TaIrRhIn [I-4m2, #119]
functional: DFT-r2SCAN
ρ: 15.25 g/cm^3
average nearest-neighbor distance ⟨d_NN⟩: 2.791 Å
unit-cell parameter a: 4.154 Å
unit-cell parameter c: 7.457 Å
mean distance d_avg of the 12 nearest atoms from the Ta site: 2.840 Å

Cd3SSeTe [Cm]
functional: DFT-r2SCAN
min. optical phonon freq. at Γ (imag. as negative): 38.79 cm-1

CaNiZn4 [P-6m2, #187]
functional: r²SCAN+rVV10
D(E) averaged from about 0.2 eV below to about 0.2 eV above E_F: 0.449 states/eV per atom

Pb3Si4 [R-3m, #166], on the lattice of Sn3Si4
functional: DFT-HSE06
theoretical band gap: 0.00 eV

SrLaCu4Si4 [Cmmm, #65]
functional: DFT-PBEsol
average bond length from La to its 16 closest atoms: 3.183 Å

Zn2STe [I-42d, #122]
functional: r²SCAN+SOC
atomic volume: 23.7 Å³/atom

InSb2Te [P-1, #2], -1.5% biaxial strain in the (010) plane, other dimensions held
functional: DFT-PBEsol
average nearest-neighbor distance ⟨d_NN⟩: 2.920 Å
smallest first-neighbour distance of antimony: 2.903 Å
longest Sb bond length in the first coordination shell: 3.247 Å

Ba2CaO3 [C2/c, #15]
functional: DFT-PBEsol
ε(0): 23.7

Cu3Sn2Pb [R32, #155]
functional: DFT-PBEsol
ΔH_f: 0.02 eV per atom

Ti2Si3C5 [I-4m2]
functional: DFT-r2SCAN
ΔH_f: -0.28 eV per atom

ScZr3Ga2 [P-4m2, #115]
functional: DFT-PBEsol
ρ(300 K): 60.9 uOhm cm

Lu3AgO6 [P-1, #2]
functional: SevenNet-l3i5 (machine-learned potential)
VRH shear modulus G: 62.21 GPa
modulus of elasticity (Hill average): 163.4 GPa
Poisson's ratio (Hill): 0.313
longitudinal wave speed c_L in a polycrystal: 4.969 km/s
polycrystalline shear wave velocity: 2.591 km/s
Debye temperature from elastic constants: 366.5 K

Na2TlPSe4 [I-42m, #121]
functional: r²SCAN+SOC
directional harmonic mean hole mass ⟨1/m_h*⟩⁻¹: 1.313 m0

Tl2CdSnTe4 [I-42m, #121]
functional: DFT-HSE06
atomic volume: 43.0 Å³/atom

rock salt gallium phosphide
functional: DFT-PBEsol
ΔH_f: -0.06 eV per atom
lab value: GaP (zincblende, F-43m): formation enthalpy = -100.4 kJ/mol (298.15 K)

Ga3P2Sb [Cm, #8]
functional: DFT-r2SCAN
min. optical phonon freq. at Γ (imag. as negative): 52.26 cm-1

K2LiScI2Br4 [I4/m, #87], +0.75% biaxial strain in the (110) plane
functional: DD-r²SCANH
theoretical minimum direct energy gap: 5.491 eV

BaPt4Cd [F-43m], +1% biaxial strain in the (001) plane
functional: DFT-HSE06
min. optical phonon freq. at Γ (imag. as negative): 60.32 cm-1

Ba4N2HI [R-3m, #166]
functional: TASK
theoretical minimum direct energy gap: 2.200 eV

Ga4AlBN6 [R3], -2% uniaxial strain along [0001]
functional: MACE-MPA-0 (machine-learned potential)
atomic volume: 10.2 Å³/atom

Na3LuF6 [R3, #146]
functional: DFT-r2SCAN
ΔH_f: -3.52 eV per atom

Cs2Li2ZrSe4 [C222, #21]
functional: DFT-r2SCAN
average electron effective mass: 1.08 m0

Al3PSb2 [P3m1], -1.6% uniaxial strain along [0001]
functional: mTASK
theoretical minimum direct energy gap: 1.813 eV

SrMn2Bi2 [P-3m1, #164]
functional: WC
remark: not the ground state
theoretical band gap: 0.00 eV